Within HISS, interstitial H near SiO2 on polar Al0.25Ga0.75N faces (4.8 Å into Al0.25Ga0.75N from interface 2, N face (000-1) of Al0.25Ga0.75N against SiO2, bonded to 1 N at charge +1 and to 3 Al at charge -1) (remark: one site in one model; the same calculation in HSE06 missed its lab check) is found to have a (+1/-1) charge transition level above the VBM of Al0.25Ga0.75N of 3.19 eV. Within DFT-r2SCAN, an N vacancy near the interface of Si3N4 on the polar faces of Al0.25Ga0.75N (3.9 Å into the Al0.25Ga0.75N from interface 1, the metal face, (0001), of Al0.25Ga0.75N against Si3N4, at a site bonded to 4 Ga) (remark: one site in one model; the same calculation in HSE06 missed its lab check) is found to have a (+3/+1) charge transition level above the VBM of Al0.25Ga0.75N of 0.08 eV, a (+1/0) charge transition level above the VBM of Al0.25Ga0.75N of 2.35 eV and a (0/-1) charge transition level above the VBM of Al0.25Ga0.75N of 2.69 eV.